Calculated properties

When neutral interstitial Sr in SrCa<sub>8</sub>Pd<sub>6</sub> (R-3) (cell size N<sub>atoms</sub> = 30) is calculated with DFT-HSE06, the electronic density of states near the Fermi level (within about 0.4 eV) is 0.372 states/eV per atom.
We ran optB88-vdW on Zr replacing Ta in K<sub>3</sub>ScTa<sub>2</sub>O<sub>9</sub> (P-3m1) (1 out of 6) and found that its electronic density of states near the Fermi level (within about 0.4 eV) is 0.604 states/eV per atom.
We ran DFT-r2SCAN on Fe substituting for Mn in a sheet of Mn2CoO6 (16.7% Fe) (remark: not the ground state) and found that its electronic density of states near the Fermi level (within about 0.4 eV) is 0.179 states/eV per atom, its spin polarization near the Fermi level is -85.97 %, its net μ<sub>spin</sub> per cell is 20 μB and its largest single-site spin moment (m<sub>max</sub>) is 2.683 μB.
We ran DFT (LDA) on BaCo<sub>2</sub>P<sub>4</sub> (I4/mmm) and found that its electronic density of states near the Fermi level (within about 0.4 eV) is 0.618 states/eV per atom.
We ran GFN1-xTB (tight binding) on a neutral vacancy on the Ge sublattice (next to 1 C) in Ge<sub>7</sub>C (P-43m) (cell size N<sub>atoms</sub> = 32) and found that its electronic density of states near the Fermi level (within about 0.4 eV) is 0.347 states/eV per atom.
When Fe<sub>2</sub>Si (P-3m1) is calculated with DFT-PBEsol, the electronic density of states near the Fermi level (within about 0.4 eV) is 0.671 states/eV per atom, the spin polarization near the Fermi level is 22.54 % and the largest single-site spin moment (m<sub>max</sub>) is 2.551 μB.
We ran vdW-DF on Ba<sub>2</sub>GeTe<sub>5</sub> (Cm) and found that its electronic density of states near the Fermi level (within about 0.4 eV) is 0.141 states/eV per atom.
We ran DFT-HSE06 on Hf substituting for Ti in Ti2ZnN (P63/mmc) (1 in 16) and found that its electronic density of states near the Fermi level (within about 0.4 eV) is 0.341 states/eV per atom.
When Zn replacing Mo in A15 Mo<sub>3</sub>Al (Pm-3n) (1 out of 24) is calculated with DFT-r2SCAN, the electronic density of states near the Fermi level (within about 0.4 eV) is 0.495 states/eV per atom.
When Si substituting for Ga in Mg9InGa2 (P4/mmm) (1 in 8) is calculated with r2SCAN+D3(BJ)-ATM, the electronic density of states near the Fermi level (within about 0.4 eV) is 0.368 states/eV per atom.
We ran MS-B86bl on Nb substituting for Zr in CaY2ZrP4 (P2/m) (1 in 4) and found that its electronic density of states near the Fermi level (within about 0.4 eV) is 0.173 states/eV per atom.
We ran rev-vdW-DF2 on a neutral Y-on-Al antisite in YCu3Al2 (P6/mmm) (54-atom cell) and found that its electronic density of states near the Fermi level (within about 0.4 eV) is 0.451 states/eV per atom.
When a neutral Sc vacancy (site 3 of 3) in Sc5N4 (R-3m) (36-atom cell) is calculated with r2SCAN+D3(BJ), the electronic density of states near the Fermi level (within about 0.4 eV) is 0.170 states/eV per atom.
We ran optB88-vdW on the neutral B interstitial in LaPtAs (P6<sub>3</sub>/mmc) (cell size N<sub>atoms</sub> = 24) and found that its electronic density of states near the Fermi level (within about 0.4 eV) is 0.356 states/eV per atom.
When Ge replacing W in D019 WIr<sub>3</sub> (1 out of 6) is calculated with DFT-PBEsol, the electronic density of states near the Fermi level (within about 0.4 eV) is 0.489 states/eV per atom.
We ran optB88-vdW+U on Ca replacing Mg (site 1 of 2) in ordered MgW<sub>0.5</sub>Mo<sub>0.5</sub>O<sub>3</sub> (R3) (1 out of 8) and found that its electronic density of states near the Fermi level (within about 0.4 eV) is 0.330 states/eV per atom, its spin polarization near the Fermi level is -80.19 %, its net μ<sub>spin</sub> per cell is 7.987 μB and its largest single-site spin moment (m<sub>max</sub>) is 2.508 μB.
We ran MS1 on a neutral Li vacancy in Li3BaTa4O12 (Im-3) (40-atom cell) (remark: doubtful: the average over energy may be far from the value at the Fermi level itself, and can even change the other way) and found that its electronic density of states near the Fermi level (within about 0.4 eV) is 0.106 states/eV per atom.
When Hf<sub>2</sub>ZrIr<sub>9</sub> (P4/mmm) is calculated with DFT (LDA), the electronic density of states near the Fermi level (within about 0.4 eV) is 0.750 states/eV per atom.
When Sr<sub>2</sub>Au<sub>4</sub>Ge<sub>3</sub>As (P-4m2) is calculated with DFT-HSE06, the electronic density of states near the Fermi level (within about 0.4 eV) is 0.329 states/eV per atom.
When TaWN (P31m) is calculated with HSEsol, the electronic density of states near the Fermi level (within about 0.4 eV) is 0.327 states/eV per atom.
We ran r2SCAN+rVV10 on a neutral Cr-on-Ir antisite (site 2 of 2) in TiCrIr6 (P-6m2) (24-atom cell) (remark: doubtful: the cells may be in different spin or electronic states, so their differences needn't come from the stated change) and found that its electronic density of states near the Fermi level (within about 0.4 eV) is 0.632 states/eV per atom and its net μ<sub>spin</sub> per cell is 4.463 μB.
We ran DFT-PBEsol on Si replacing C in Mn<sub>4</sub>C (Pm-3m) (1 out of 7) (remark: doubtful) and found that its electronic density of states near the Fermi level (within about 0.4 eV) is 0.883 states/eV per atom, its spin polarization near the Fermi level is -35.93 %, its net μ<sub>spin</sub> per cell is 0.424 μB and its largest single-site spin moment (m<sub>max</sub>) is 3.347 μB.
When a neutral vacancy on the Ni sublattice in Mg<sub>2</sub>Ni<sub>3</sub>In (P6<sub>3</sub>/mmc) (cell size N<sub>atoms</sub> = 36) is calculated with DFT-PBEsol, the electronic density of states near the Fermi level (within about 0.4 eV) is 0.684 states/eV per atom.
We ran DFT-PBEsol on a neutral Pd-on-Cu antisite defect (next to 6 Cu and 8 Pd) in Pd<sub>6</sub>Cu<sub>5</sub>Ge (Immm) (cell size N<sub>atoms</sub> = 24) and found that its electronic density of states near the Fermi level (within about 0.4 eV) is 0.349 states/eV per atom.